Mg2ZnBN3 (space group P63/mmc, #194)
functional: r²SCAN
lattice thermal conductivity κa at 300 K from r2SCAN BTE calculations: 38.42 W/(m·K)
lattice thermal conductivity along the b axis at 300 K (BTE, r2SCAN): 38.42 W/(m·K)
c-axis κ_lat at 300 K from first-principles Boltzmann transport (r²SCAN): 16.59 W/(m·K)
r2SCAN BTE mean free path Λ50 at 50% thermal conductivity accumulation at 300 K: 45.7 nm
average LTC at 300 K excluding isotope scattering, from r2SCAN Boltzmann transport calculations: 33.91 W/(m·K)
four-phonon scattering fraction for heat-carrying modes at 300 K from the Boltzmann transport equation with r2SCAN: 9.0 %

AgGaO2 (space group Pna21, #33)
functional: r²SCAN
lattice thermal conductivity κa at 300 K from r2SCAN BTE calculations: 0.74 W/(m·K)
lattice thermal conductivity along the b axis at 300 K (BTE, r2SCAN): 0.99 W/(m·K)
c-axis κ_lat at 300 K from first-principles Boltzmann transport (r²SCAN): 0.85 W/(m·K)
r2SCAN BTE mean free path Λ50 at 50% thermal conductivity accumulation at 300 K: 2.0 nm
average LTC at 300 K excluding isotope scattering, from r2SCAN Boltzmann transport calculations: 0.86 W/(m·K)
four-phonon scattering fraction for heat-carrying modes at 300 K from the Boltzmann transport equation with r2SCAN: 32.5 %

zinc-blende CdSe (space group F-43m, #216)
functional: HSE06
computed energy band gap: 1.52 eV
experiment: band gap 1.7 eV (sphalerite, 300 K, direct)

GaTi3N4 (space group Pm-3m)
functional: r²SCAN
computed energy band gap: 0.00 eV